{"formula": "O-vacancy complex with 2 N in place of 2 neighboring O, near the interface between amorphous Al₂O₃ and the amorphous InGaZnO₄ beneath it", "case": "within non-crystalline InGaZnO₄, 2.4 Å from interface no. 1", "xc": "TASK", "remark": "one site in one model; shallow levels aren't counted; involves a charge at which two N have bonded as N2 or its anion; a nearby site is lower; a lower state of another sort isn't counted; the defect moves or rebonds away from this site; includes a wider rearrangement of the stack", "equilibrium trap charge state with E_F at E_v of a-InGaZnO₄ [e]": 6}
{"formula": "gas-phase oxidative addition NbCp(CO)3 + HI → NbHCpI(CO)3", "xc": "r2SCAN-D4//ωB97X-D3(BJ)", "remark": "the same calculation in ωB97M-V missed its lab check on transition metals' reaction enthalpies", "Δ_rH(298 K) [kJ/mol]": -177.0}
{"formula": "4H-SiC", "case": "Au(C), polytype: 4H, site: C (hexagonal), charge: +1 e", "xc": "r2SCAN + T-matrix", "remark": "not checked against measurements; the defect's scattering is probably a little low; a charged defect's resonance can depend on the cell's size", "first (lowest) phonon-scattering resonance frequency, from phase shifts, whether sharp or broad [THz]": 1.4}
{"formula": "SiCl₃CH₃ adsorbed on the Co (0001) facet", "xc": "RPBE//rev-vdW-DF2", "remark": "the same calculation in rev-vdW-DF2 missed its lab check", "adsorbate binding energy (negative = attractive) [eV]": 0.39, "E_form using CH₄, SiH₄, HCl and H₂ gases as references [eV]": -1.57}
{"formula": "gaseous IrFCl3", "case": "name: trichlorofluoroiridium", "xc": "G0W0@ωB97X-D3(BJ)//ωB97X-D3(BJ)", "remark": "not checked against measurements", "electron binding energy of occupied level 19, numbered downward from the highest with degenerate levels taken together [eV]": 15.0, "electron binding energy of occupied level 20, numbered downward from the highest with degenerate levels taken together [eV]": 15.7, "electron binding energy of occupied level 21, numbered downward from the highest with degenerate levels taken together [eV]": 15.8, "electron binding energy of occupied level 22, numbered downward from the highest with degenerate levels taken together [eV]": 16.2, "electron binding energy of occupied level 23, numbered downward from the highest with degenerate levels taken together [eV]": 16.3, "electron binding energy of occupied level 24, numbered downward from the highest with degenerate levels taken together [eV]": 16.9}
{"formula": "AlSb (F-43m) with Ge on 1.56% of the Al sites (2.7×10²⁰ cm⁻³)", "case": "periodic array of neutral dopants, at the undoped r2SCAN+rVV10 lattice, no spin-orbit coupling", "xc": "LAK on r2SCAN geometries", "remark": "not checked against measurements", "Ge character of the CBM [%]": 2.4, "CBM spin splitting (minority − majority) [eV]": 0.016}
{"formula": "pristine CoSi₂(111) terminated by a complete Si–Co–Si triple layer", "case": "Ga atom (in a molecule with no bond to the surface; bonded to 3 C) of intact adsorbed GaEt3, 0.91 nm⁻² coverage", "xc": "r2SCAN ΔSCF on r2SCAN+rVV10 geometries", "remark": "not checked against measurements; at best metastable, as a reacted form is lower; a charge-transfer final state, so the main line may lie higher", "ΔBE(Ga 2p3/2) + Φ(adsorbate-free surface), relative to Ga coordinated to 3 C in gaseous GaEt3 [eV]": -2.43, "final-state (screening) part of the Ga 2p3/2 shift (relative to Ga bonded to 3 C in gaseous GaEt3, after adding the adsorbate-free surface's work function) [eV]": -2.53}
{"formula": "amorphous In-Ga-Zn-O (In:Ga:Zn = 1:3:2)", "case": "O atom (neighbours Ga at 1.83 Å (which has 4 O), Ga at 1.88 Å (3 O), Zn at 2.00 Å (4 O); 3.03 Å from the defect) at an O vacancy holding one H (charge 0; as H on metal; the missing O was bonded to 1 In and 2 Ga; nearest metals Ga at 1.7 Å, In at 2.2 Å, Ga at 2.8 Å, Ga at 2.8 Å and Ga at 3.3 Å)", "xc": "r2SCAN meta-GGA", "remark": "not checked against measurements; a learned potential made the glass; this form is never the stable one in HSE06", "¹⁷O Fermi contact term [MHz]": -71.1, "¹⁷O hyperfine principal value (smallest in magnitude) [MHz]": -59.3, "intermediate-magnitude ¹⁷O A-tensor principal component [MHz]": -59.4, "¹⁷O hyperfine tensor eigenvalue of greatest magnitude [MHz]": -94.7}
{"formula": "amorphous In-Ga-Zn oxide (In:Ga:Zn = 2:1:2)", "case": "In atom (with a share of the trapped electrons; neighbours O at 2.19, 2.19, 2.25 and 2.29 Å; nearest metal In at 2.85 Å; 1.97 Å from the defect) at an O vacancy holding one H (charge -1; as H on metal; the missing O was bonded to 2 In and 2 Zn; nearest metals In at 2.0 Å, Zn at 2.0 Å, In at 2.1 Å, Zn at 2.3 Å and Ga at 3.4 Å)", "xc": "LAK on r2SCAN geometries", "remark": "such values missed their lab check, which had only other elements; a learned potential made the glass; it may ionize in a larger cell; metals trap two of the electrons, and in HSE06 such forms are almost never as stable as charge +1", "C_Q(¹¹⁵In) [MHz]": 228, "quadrupolar asymmetry": 0.82}
{"formula": "a Ga vacancy with added 3 H near the interface of Si3N4 on the polar faces of Al0.25Ga0.75N", "case": "3.2 Å into the Al0.25Ga0.75N from interface 1, the metal face, (0001), of Al0.25Ga0.75N against Si3N4", "xc": "HISS", "remark": "one site in one model; a broken-symmetry spin state; not checked against measurements", "total energy gain from adding 3 free H atoms, charge state +1 throughout [eV]": 13.88}
{"formula": "freestanding (100)-oriented HfO₂ thin film 6 cation layers thick, cut from the ferroelectric orthorhombic Pca2_1 phase", "case": "c is the polar axis, 1×2 cell, bare, 1 Ta substituting Hf plus 1 N substituting O per 51 Å² cell, in the outermost cation layer", "xc": "r2SCAN on r2SCAN+rVV10 geometries", "remark": "the same calculation in r2SCAN+rVV10 missed its lab check; the doped film is only metastable with the dopants in the middle", "segregation energy relative to the film centre, negative if favourable [eV per Ta]": -0.720}
{"formula": "Ti₃SiC₂", "sg": "P6₃/mmc", "case": "Zr(Ti), most favorable crystallographically distinct site", "xc": "optB86b-vdW on r2SCAN geometries", "remark": "not checked against measurements", "solution energy of Zr relative to bulk Zr and bulk Ti [eV]": 0.38}
{"formula": "Zr-site Sn in amorphous Ni₅₀Zr₅₀", "case": "average over sites", "xc": "r2SCAN meta-GGA", "remark": "this method missed its lab check; a learned potential made the glass; only 2 sites gave a value; sites were chosen for an easy hop of the host's atom", "vacancy-hop activation energy relative to Zr self-diffusion (migration barrier difference minus binding energy) [eV]": 0.13}
{"formula": "ZnF2(110)", "case": "ligand transfer F* + BBr3 → Br* + BFBr2, which hands Br to a top Zn atom (originally bonded to 5 F), 1.65 nm² cell", "xc": "r2SCAN+rVV10", "remark": "not checked against measurements", "energy of adsorption before the reaction step (negative if bound) [eV]": -1.58, "reaction energy before product desorption, relative to the separated reactants [eV]": -1.28, "energy of reaction from isolated reactants to desorbed products, with the surface in its most stable structure found [eV]": -1.11}
{"formula": "Rh(hfac)(CO)2 adsorbed on Rh(111) precovered with 11.4 Al per nm²", "case": "1.57 nm² cell, hfac: hexafluoroacetylacetonate", "xc": "rev-vdW-DF2", "remark": "the surface itself rearranges; it may split as it lands; the layer has a lower arrangement that the search missed; the search may have missed a lower arrangement of the layer", "closest Rh(ads)–Al(surf) contact [angstrom]": 2.54, "closest O(ads)–Al(surf) contact [angstrom]": 1.86, "longest rhodium-carbon bond length in the adsorbate [angstrom]": 2.32, "longest carbon-oxygen bond length in the adsorbate [angstrom]": 1.47, "maximum C-C bond length within the adsorbate [angstrom]": 1.52, "longest carbon-fluorine bond length in the adsorbate [angstrom]": 1.37}
{"formula": "aqueous cleavage of the Si-Ge bond of Si(OH)2-Ge on an edge of a ten-atom cage cut from silicon and capped with H, as on a (100) face, with Si elsewhere (a cluster model of SiGe) by OH⁻", "case": "microsolvated by 3 extra waters, 1 mol/L etchant, associative route", "xc": "PBE0-D3(BJ)/SMD//B3LYP-D4", "remark": "this method missed its lab check; in ωB97M-V/SMD it lies below a neighboring minimum, so is no barrier from that side", "Gibbs free energy of TS2 (Si–Ge bond cleavage) relative to the separated reactants at 25 °C [kJ/mol]": -1.7}
{"formula": "a regular O atom near the interface of amorphous SiO2 on β-Ga2O3(-201)", "case": "1.4 Å into the amorphous SiO2 from interface 1, total charge +1, reaction: among the atoms of O-H, a step that breaks Ga-O and O-H and forms O-H", "xc": "HSE06 hybrid DFT", "remark": "one path at one site in one model; the products have a lower arrangement; not checked against measurements", "reaction energy [eV]": 0.51}
{"formula": "the reaction Ru(C6H6)(chd)* → Ru(cyclo[CH2CHCHCHCHCH])(C6H6)* + H* on Al-terminated RuAl(100) precovered with 16.1 H per nm²", "case": "1.61 nm² cell, chd: 1,3-cyclohexadiene", "xc": "rev-vdW-DF2", "remark": "this method missed its lab check on clean surfaces' barriers; DFT didn't follow the whole path; it binds differently on the clean surface", "change in transition-state energy from the clean surface, with both energies relative to the gas [eV]": 0.09}
{"formula": "first transition state (TS1) in the aqueous reaction of H2O with Ge(OH)₃-OGe(OH)₃ (GeO₂ model cluster, Ge-O bond cleavage)", "case": "4 further explicit waters, in pure water, associative path; at this point: Ge-O forms", "xc": "ωB97M-V/SMD//B3LYP-D4", "Ge–O(leaving group) Wiberg bond index": 0.73, "IAO partial charge of the central Ge [e]": 1.75, "charge of the departing O atom in the intrinsic atomic orbital basis [e]": -0.94, "Ge-O Wiberg bond order (forming bond)": 0.16}
{"formula": "NiSi2", "sg": "Fm-3m", "case": "fluorite-type structure, in tension along [110], other stresses relaxed", "xc": "r2SCAN meta-GGA", "remark": "past the first instability in r2SCAN", "lowest normal-mode frequency of a small supercell at tensile strain ε = 17.5% (centre-of-mass translations omitted, negative for an unstable mode) [THz]": -2.48, "lowest normal-mode frequency of a small supercell at tensile strain ε = 20% (centre-of-mass translations omitted, negative for an unstable mode) [THz]": -4.13}
{"formula": "an O vacancy in amorphous In-Sc oxide (In:Sc = 5:1)", "case": "Fermi level at the conduction band minimum, against ½O2", "xc": "HSE06 hybrid DFT", "remark": "a learned potential made the glass; not checked against measurements; at some sites another trap is over 1 eV lower", "standard deviation of the formation energy over sites, charge state 0 [eV]": 0.67}
{"formula": "association complex formed by SiH₂Br₂ and AlH₃ in the gas phase before they exchange ligands to yield SiH₃Br and AlH₂Br", "case": "S = 0", "xc": "ωB97X-D3(BJ)", "Al–Br distance (bond formed in the reaction) [angstrom]": 2.63, "MBO(Al–Br) for the bond formed during the reaction": 0.36}
{"formula": "wurtzite GaN", "sg": "P63mc", "case": "Be on Ga's site next to interstitial Li, in its lowest form at each charge", "xc": "DD-r2SCAN", "remark": "not checked against measurements", "relaxation volume in charge state 0 [Å³]": -2.9, "formation energy sensitivity to equibiaxial tensile strain in the (001) plane for the defect with charge 0, ∂E_form/∂ε [meV/%]": 59, "strain sensitivity of the defect formation energy under [100] uniaxial tensile stress, signed minimum over orientations (q = 0) [meV/%]": 19, "dE_f/dε for uniaxial stress ∥ [100] (ε > 0 in tension, q = 0, max. over orientations) [meV/%]": 21}
{"formula": "bare C54-TiSi2(001)", "case": "N atom (bonded to 2 C and Ta; N-C 1.45 Å, N-Ta 1.98 Å) of intact adsorbed Ta(NMe2)5, coverage 0.64 per nm²", "xc": "RPBE ΔSCF on r2SCAN+rVV10 geometries", "remark": "not checked against measurements; the thin slab distorts; the surface is metastable, as it has a lower form; at best metastable, as a reacted form is lower; the hole is probably overscreened in this small cell; a charge-transfer final state, so the main line may lie higher", "core-level N 1s binding-energy shift (relative to N bonded to 2 C and Ta in gaseous Ta(NMe2)5, 1.45, 1.45 and 1.98 Å from its heavy neighbours, after adding the adsorbate-free surface's work function) [eV]": -0.13}
{"formula": "2H-MoSe₂ (P63/mmc) with 6.25% of the Se atoms replaced by F (2.0×10²¹ cm⁻³)", "case": "bulk layered host, neutral dopants in periodic supercell geometry, lattice held at undoped r2SCAN+rVV10 values, site sym. m, w/o SOC", "xc": "TASK on r2SCAN+rVV10 geometries", "remark": "not checked against measurements; another form is close in energy, and other methods may prefer it", "energy shift upon doping of the lowest majority-spin level of the split conduction band minimum [eV]": -0.204, "spectral weight of the lowest sublevel of the split conduction band edge (majority spin) [%]": 13, "change in energy on doping of the second-lowest component of the split majority-spin conduction band edge [eV]": -0.044, "spectral weight of the second-lowest CBM-derived level (majority spin) [%]": 23, "energy shift with doping of the third-lowest level split from the conduction band edge (majority spin) [eV]": 0.050, "share of spectral weight in the third-lowest sublevel of the split CBM, majority spin [%]": 22}
{"formula": "amorphous In-Zn oxide (In:Zn = 5:1)", "case": "In atom (bonded to 5 O at 2.09 to 2.16 Å) (the lower in coupling of 2 such), defect-free, quenched sample 4", "xc": "r2SCAN with semicore states", "remark": "such values missed their lab check, which had only other elements; a learned potential made the glass", "C_Q(¹¹⁵In) [MHz]": -206}
{"formula": "zincblende GaAs", "case": "Rhᵢ, total magnetic moment 2 μB for q = +1 and 1 μB for q = 0", "xc": "HISS", "remark": "such values missed their lab check", "Franck–Condon shift d_FC in charge state +1, from the geometry of charge state 0 [eV]": 0.22, "mean number of phonons emitted (Huang–Rhys factor) on relaxing in charge state +1 from the charge 0 geometry": 16, "effective harmonic phonon energy of the q = +1 potential energy curve in the +1/0 configuration coordinate diagram [meV]": 13, "Franck–Condon shift d_FC in charge state 0, from the geometry of charge state +1 [eV]": 0.15, "mean number of phonons emitted (Huang–Rhys factor) on relaxing in charge state 0 from the charge +1 geometry": 13, "effective harmonic phonon energy of the q = 0 potential energy curve in the +1/0 configuration coordinate diagram [meV]": 11}
{"formula": "monoclinic ZrO₂", "case": "Fe(Zr), total magnetic moment 4 μB for q = 0 and 5 μB for q = -1", "xc": "r2SCAN meta-GGA", "remark": "the spin is unsure", "generalized coordinate change ΔQ, charge states 0/-1 [amu^½ Å]": 2.42, "largest atomic displacement between the 0 and -1 charge states [angstrom]": 0.20}
{"formula": "amorphous form of Ga₂O₃", "case": "O atom (bonded to 3 Ga; 2.74 Å from the defect) at an O vacancy holding one H (charge -1; as H on metal; the missing O was bonded to 3 Ga; nearest metals Ga at 2.0 Å, Ga at 2.0 Å, Ga at 2.6 Å, Ga at 2.7 Å and Ga at 3.0 Å)", "xc": "r2SCAN meta-GGA", "remark": "such values missed their lab check; a learned potential made the glass; metals trap two of the electrons", "oxygen-17 quadrupolar coupling C_Q [MHz]": 5.46, "quadrupolar asymmetry": 0.38}
{"formula": "zircon-type HfSiO₄", "case": "Ti interstitial migration, path: the lowest for long-range travel along one line, charge +4", "xc": "DFT (PBEsol)", "remark": "depends on the cell's size; not checked against measurements", "migration energy [eV]": 1.00}
{"formula": "TaN/o-Hf₀.₅Zr₀.₅O₂/TaN stack in short circuit ((001)-oriented Pca2_1 film, Ta-terminated (111) electrodes)", "case": "8 cation planes thick, ordered alloy, rock-salt TaN strained to fit the film, abrupt single-domain model, polarization counted from cubic fluorite, with 1/2 O removed and 1/2 F added for each outermost cation at its top interface, polarized toward the top interface", "xc": "RPBE on r2SCAN+rVV10 geometries", "remark": "not checked against measurements; an electrode reconstructed; an electrode reconstructed in the reference capacitor; includes any change in the interface's reconstruction", "energy change from the stoichiometric interface (relative to O2 and F2 at 0 K, uncorrected) [eV per O replaced]": 0.22}
{"formula": "the gas-phase oxidative addition Rh(hfac)(CO) + CH3OH → RhH(CH3O)(hfac)(CO)", "case": "hfac: hexafluoroacetylacetonate", "xc": "transition-state theory with Eckart tunneling on r2SCAN-D4//ωB97X-D3(BJ)", "remark": "the same calculation in ωB97M-V missed its lab check on rates; may be far slower at low pressure", "decadic logarithm of the reaction rate constant in cm³ per molecule per second at 100 °C in the high-pressure limit": -11.4, "decadic logarithm of the reaction rate constant in cm³ per molecule per second at 200 °C in the high-pressure limit": -12.1, "decadic logarithm of the reaction rate constant in cm³ per molecule per second at 300 °C in the high-pressure limit": -12.5, "decadic logarithm of the reaction rate constant in cm³ per molecule per second at 400 °C in the high-pressure limit": -12.8}